{"formula": "(311̄)-oriented AuBiO₂ surface", "sg": "No. 15", "xc": "r²SCAN", "remark": "perhaps lowered by a distortion", "E_surf [J m-2]": 0.39}
{"formula": "BiNaPb₂Se₄", "sg": "No. 12", "xc": "HSE06 with spin-orbit coupling", "difference between the direct and fundamental band gaps (HSE06+SOC) [eV]": 0.14, "HSE06 band gap reduction due to spin-orbit coupling [eV]": 0.61}
{"formula": "In₁₃CmSe₂₁", "sg": "No. 1", "xc": "r2SCAN+rVV10", "volume per atom [Å³/atom]": 26.7}
{"formula": "Ag₂BGaO₄", "sg": "No. 82", "xc": "r2SCANh", "volume per atom [Å³/atom]": 11.2}